{"compound": "aqueous [Zr(C2H3O2)2(OH)3]⁻", "system": "distorted pentagonal bipyramidal, singlet, ligand bound by 4 carboxyl O; ligand, in any protonation state: acetate", "method": "ωB97M-V/SMD//B3LYP-D4 with no outer waters", "Zr IAO atomic charge [e]": 1.69, "mean intrinsic atomic orbital charge per acetate ligand [e]": -0.58, "IAO charge per coordinated OH group (avg.) [e]": -0.51, "maximum hydrogen IAO charge [e]": 0.391}